DFT results

## beta-Si₃N₄, O_{N}-V_{N}, q = 0, N sites with N–Si = 1.73 Å (×3) and N–Si = 1.73–1.74 Å (×3), respectively
DFT-r2SCAN results
remark: such values missed their lab check; the frozen core may make Si's shifts 10 to 20% too large
initial-state Si 2p binding-energy shift from the perfect crystal (one atom 1.3 Å from the defect's centre): -0.32 eV
initial-state Si 2p binding-energy shift from the perfect crystal (one atom 1.9 Å from the defect's centre): -0.07 eV
initial-state Si 2p binding-energy shift from the perfect crystal (mean over 2 atoms 2.6 Å from the defect's centre): 0.26 eV
initial-state Si 2p binding-energy shift from the perfect crystal (one atom 3.3 Å from the defect's centre): -0.70 eV

## quartz (SiO₂) in P3₂21, no. 154, point defect Hf_{Si}, net charge 0 e
DFT-r2SCAN results
remark: such values missed their lab check; the frozen core may make Si's shifts 10 to 20% too large
initial-state Si 2p binding-energy shift from the perfect crystal (one atom 3.2 Å from the defect's centre): -0.21 eV
initial-state Si 2p binding-energy shift from the perfect crystal (mean over 3 atoms 3.3 Å from the defect's centre): -0.25 eV

## Si, Ga_{Si}-Hᵢ, net charge 0 e
DFT-r2SCAN results
remark: such values missed their lab check; one k-point can split like atoms by about 0.3 eV; the frozen core may make Si's shifts 10 to 20% too large
initial-state Si 2p binding-energy shift from the perfect crystal (one atom 2.3 Å from the defect's centre): 0.29 eV
initial-state Si 2p binding-energy shift from the perfect crystal (one atom 2.5 Å from the defect's centre): -0.30 eV
initial-state Si 2p binding-energy shift from the perfect crystal (mean over 2 atoms 2.7 Å from the defect's centre): -0.30 eV
initial-state Si 2p binding-energy shift from the perfect crystal (mean over 2 atoms 3.6 Å from the defect's centre): 0.04 eV
initial-state Si 2p binding-energy shift from the perfect crystal (one atom 3.7 Å from the defect's centre): 0.09 eV
initial-state Si 2p binding-energy shift from the perfect crystal (mean over 2 atoms 3.8 Å from the defect's centre): -0.02 eV

## 4H-SiC, P_{C}-V_{C}, 4H, q = +1, sites: C (4 Si at 1.89 Å) and C (4 Si at 1.88–1.90 Å)
DFT-r2SCAN results
remark: such values missed their lab check; the frozen core may make Si's shifts 10 to 20% too large
initial-state Si 2p binding-energy shift from the perfect crystal (one atom 1.4 Å from the defect's centre): 0.47 eV
initial-state Si 2p binding-energy shift from the perfect crystal (one atom 2.4 Å from the defect's centre, the lower in value of 2 sorts there): 0.42 eV
initial-state Si 2p binding-energy shift from the perfect crystal (mean over 2 atoms 2.4 Å from the defect's centre, the higher in value of 2 sorts there): 0.58 eV
initial-state Si 2p binding-energy shift from the perfect crystal (one atom 3.1 Å from the defect's centre): 0.49 eV
initial-state Si 2p binding-energy shift from the perfect crystal (mean over 2 atoms 3.3 Å from the defect's centre): 0.48 eV